Computed values

With DFT-PBE, we obtain for Lu2ScTaO7 (Ama2, no. 40) (remark: doubtful: it includes the strain energy of another functional's geometry) a formation energy referenced to the C2221 phases of Lu3TaO7 and Sc3TaO7 of -10.57 meV/atom.